Calculated properties

tetragonal ZnBAlS4 in I-4 by PET-MAD-S 1.6+D3(BJ) (machine-learned potential) → elastic constant C44 54.37 GPa, Poisson's ratio (Hill average) 0.279, longitudinal speed of sound in a polycrystal 6.233 km/s, transverse speed of sound in a polycrystal 3.449 km/s, elastic Debye temperature 433.1 K
CuCo2Ge2 in Pmma by DFT-PBE → lattice constant a 5.011 Å, lattice constant b 3.875 Å, lattice constant c 6.677 Å, density 8.366 g/cm³, mean distance to the nearest neighbour 2.415 Å, shortest distance from Ge to its first shell of neighbours 2.378 Å
ZnPbCl6, isolated sheet by DFT-r2SCAN → calculated band gap 2.14 eV
cubic ordered Mg0.5Zn0.5Al2O4 in F-43m by PBE0@PBE → calculated smallest direct gap 7.119 eV
rhombohedral ordered KTa0.5Nb0.5O3 in R3m by DFT-r2SCAN → electron effective mass 0.52 m_e
HfZrN in Pmn21 by DFT-PBE → density of states at the Fermi level 0.470 states/eV per atom
orthorhombic PbPd3Se4 in Pmmm by MACE-MPA-0 (machine-learned potential) (remark: without LO-TO splitting) → highest zone-center phonon 239 cm-1
triclinic La3SiI5 in P-1 by DFT-PBEsol → formation energy -1.46 eV/atom
NiV2O3F6 in Cc by PBE+U → magnetic moment 0.17 μB/atom
tetragonal CsAg2In2As3 in P-4m2, +1.5% biaxial (001) strain at constant perpendicular cell length by SevenNet-0 (machine-learned potential) (remark: without LO-TO splitting) → highest zone-center phonon 164 cm-1
monoclinic Hf2TiS6 in C2/m, (001)-plane biaxial strain: -1% by DFT (LDA) (remark: doubtful: the gap is so narrow that the bands may be crossed or inverted) → calculated smallest direct gap 0.271 eV
tetragonal FeCu3 in P4/mmm, (001)-plane biaxial strain: -1.2% by PET-OMat-S (machine-learned potential) (remark: doubtful) → energy relative to the unstrained cell 1.088 meV/atom, mean in-plane stress, positive in tension -1.274 GPa
tetragonal Hf2Ag in I4/mmm by DFT-PBE → density of states within about 0.2 eV of the Fermi level 0.409 states/eV per atom, mean Fermi velocity 4.691 10⁵ m/s
TaMoSe4 in P-6m2, +0.8% uniaxial strain along [11-20] by r2SCAN+rVV10 → density of states within about 0.2 eV of the Fermi level 0.407 states/eV per atom
SrCa2Cr2O7 in Cmcm by PBE+U → lattice constant a 19.20 Å, lattice constant b 5.521 Å, lattice constant c 5.433 Å
triclinic Y4MnCuTi2O12 in P-1, (001)-plane biaxial strain: -3% by MACE-MPA-0 (machine-learned potential) → volume 11.6 Å³/atom
trigonal Ag7In3 in P3m1 by PET-MAD-S 1.6 (machine-learned potential) → volume 19.6 Å³/atom
tetragonal La2FeAlO6 in P4/mmm, at 20 GPa by DFT-PBE (remark: doubtful) → magnetic moment 0.22 μB/atom
monoclinic Zr2TiPtSi4 in Pm, (001)-plane biaxial strain: -3% by DFT-r2SCAN → longest distance from Ti to its first shell of neighbours 3.188 Å, strain normal to the (001) plane 4.006 %
rhombohedral ordered Sc0.5In0.5N in R-3m, under uniaxial strain of +3% in the [1-100] direction by DFT-PBE → lattice constant a 3.354 Å, lattice constant c 15.69 Å, density 6.242 g/cm³, mean distance to the nearest neighbour 2.279 Å, shortest distance from N to its first shell of neighbours 2.261 Å, longest distance from N to its first shell of neighbours 2.419 Å
cubic perovskite PbTiO3 by DFT-PBE → lattice constant a 3.969 Å, density 8.051 g/cm³, mean distance to the nearest neighbour 2.149 Å [experiment: a = 3.96 Å (cubic perovskite); PbTiO3 (P4mm): density 7.9 g/cm³ (single crystal)]
HfMo2SnS8 in C2/m by DFT-PBE → mean distance from the Mo site to its 6 nearest neighbours 2.435 Å
monoclinic Fe2NiPtB4 in Pm by MACE-MPA-0 (machine-learned potential) → bulk modulus 256 GPa
orthorhombic Ta2Nb3C2N3 in Amm2, +3.6% biaxial (001) strain at constant perpendicular cell length by DFT-r2SCAN → density of states within about 0.2 eV of the Fermi level 0.528 states/eV per atom, energy relative to the unstrained cell 66.33 meV/atom, mean in-plane stress, positive in tension 24.72 GPa